Simulation summary

Ga3 Ni2 [P-3m1]; PBEsol; resistivity ρ at 300 K: 7.1 micro-ohm cm
TiAl3-type TaGa$_{3}$; PBEsol; resistivity ρ at 300 K: 27.6 micro-ohm cm
Al3 Pt1 Rh1 Ru1 [P4mm]; r²SCAN; resistivity ρ at 300 K: 8.2 micro-ohm cm
B2 TiRu [Pm-3m]; r²SCAN; resistivity ρ at 300 K: 5.3 micro-ohm cm
Mo1 Nb1 Si1 [P3m1], in the unit cell of TaNbSi; r²SCAN; resistivity ρ at 300 K: 38.6 micro-ohm cm
rocksalt lutetium monosulfide, (001)-plane biaxial strain: -0.75%; PBEsol; resistivity ρ at 300 K: 19.3 micro-ohm cm
Mo1 Ta1 W2 [P4/mmm]; PBEsol; resistivity ρ at 300 K: 4.0 micro-ohm cm
MoWSi4 [Cmmm]; PBEsol; resistivity ρ at 300 K: 12.8 micro-ohm cm